DFT results

* Bi₃Sb₅P₆Se₂ in Cm, No. 8: LDA (remark: doubtful: it includes the strain energy of another functional's geometry) energy relative to the composition-weighted average of Bi₄P₃Se and Sb₄P₃Se in their Pm forms 0.223 meV atom⁻¹